DFT results

Cd2Ge2SeTe3 [#160] by r2SCAN+rVV10 → volume 29.2 Å³/atom
Bi5Nd3Sc [#193] by r2SCAN+rVV10, from the Fermi surface → mean plasma frequency 3.63 eV
CoGeTa4 [#67] by r²SCAN → bulk modulus 222 GPa
Pt6Si5(1 1 5) surface [#11] by r²SCAN → surface energy 1.63 J/m2
antiperovskite AlNSc3(3 1 0) surface by r²SCAN → surface energy 1.85 J/m2
MnNbBO5 [P-1] by r2SCAN+U → shear modulus 69 GPa, Young's modulus 172 GPa
BaAu2O2 [I41/amd] by r²SCAN → bulk modulus 70 GPa
BiLaO4 [#15] by r²SCAN → calculated Kane energy of the transition across the least direct gap 0.25 eV
Er15Ga2Si14 [Imm2] by r2SCAN+rVV10 → density 7.90 g/cm³, energy above competing phases 13 meV/atom, states at Fermi level 0.45 per eV per atom
Ag2CdSnTe4 [I-4], temperature: 300, bands: hse06, carriers: holes, doping: 19 by AMSET without the carriers' screening of phonons (r2SCAN's bands fitted to HSE06's, with spin-orbit coupling) → mobility of holes at 300 K by AMSET 128 cm²/(V s), mobility of holes at 300 K by AMSET along the second-best axis 119 cm²/(V s), share of polar phonons in the pure crystal's scattering of holes at 300 K 91 %, rate at which polar phonons scatter holes in the pure crystal at 300 K 27.8 per ps, mobility with 10¹⁹ holes per cm³ at 300 K by AMSET 81 cm²/(V s), conductivity with 10¹⁹ holes per cm³ at 300 K by AMSET 129 S/cm
Cu2ZnSiTe2S2 [C2] by an optimally tuned hybrid (PBE-based, with a spin-orbit correction) → calculated excess of the least direct gap over the band gap, by the optimally tuned hybrid 0.01 eV
Be2AlVO6 [P-1], temperature: 300, grain: 20, mass of: Be, mass: 24.3 by Boltzmann equation in the hybrid HSE06, with Be's mass set to 24.3 → share of the lattice thermal conductivity that is tunnelling between modes at 300 K by the Boltzmann equation in HSE06, with one element's mass changed 5.94 %, share of the heat-carrying phonons' scattering that is by four-phonon collisions at 300 K by the Boltzmann equation in HSE06, with one element's mass changed 3.3 %, free path beyond which half of the heat is carried at 300 K by the Boltzmann equation in HSE06, with one element's mass changed 57.7 nm, lattice thermal conductivity along a at 300 K by the Boltzmann equation in HSE06, with one element's mass changed 12.43 W/(m K), lattice thermal conductivity along b at 300 K by the Boltzmann equation in HSE06, with one element's mass changed 14.36 W/(m K), lattice thermal conductivity along c at 300 K by the Boltzmann equation in HSE06, with one element's mass changed 9.35 W/(m K)
ZrAuIn [F-43m] by HSEsol → calculated band gap 0.70 eV
HfO2 [I4/m] by PBE0 → net moment 0.00 μB/atom
C3CaN6Na4 [#229] by r²SCAN (remark: without LO-TO splitting) → top optical phonon 2064 cm-1
Al5Zn [#194] by r²SCAN → mean ε2 of the transitions between bands from 800 to 2500 nm 115.0, mean absorption of a small sphere in water from 700 to 1350 nm 0.8 μm² per μm³, mean absorption of a small sphere in water from 400 to 700 nm 3.0 μm² per μm³